Calculated properties

| Formula | Case | Theory | Remark | Impurity segregation energy from substitutional solution in bulk gold, energetically most favourable site (negative if bound) [eV] |
|---|---|---|---|---|
| Tl solute atom at the [001] symmetric tilt Σ5 (310) grain boundary in face-centred cubic Au | solute coverage of one atom per 0.54 nm² | PBEsol | the same calculation in r2SCAN missed its lab check | -0.78 |